MnWO4 (C2/c) | r2SCAN+U | m_e*: 4.60 m_e